First-principles data

| compound | symmetry | system | method | result |
|---|---|---|---|---|
| HgSnBi2 | - | (11-20)-oriented slab, thickness ≈ 9 Å, indexed as {110} in the underlying cubic cell | DFT (PBEsol) | unit-cell parameter a 7.470 Å; unit-cell edge length b 7.611 Å; nearest-neighbor distance averaged over all atoms 3.040 Å; distance between the outermost atomic planes 7.025 Å |
| ScPt6Zn | P4/mmm | Mg substituting for Zn, 1 in 4 | r2SCAN meta-GGA | unit-cell parameter a 3.945 Å; c lattice constant 7.859 Å; mean distance between the dopant and its 12 nearest neighbours 2.779 Å; volume change per atom 0.304 % |
| LaAlB2O6 | R-3 | point defect S_O, 2.38% S substitution | HSE06 hybrid DFT | unit-cell parameter a 4.805 Å; c lattice constant 15.97 Å; mean separation between the doped site and its nearest neighbour (NN) 1.812 Å; volume change per atom 1.550 % |
| V4Mo4Cr | I4/mmm | - | r2SCAN meta-GGA | unit-cell parameter a 9.110 Å; c lattice constant 3.044 Å; ρ 8.406 g/cm3; nearest-neighbor distance averaged over all atoms 2.591 Å; minimum distance between any two atoms 2.580 Å |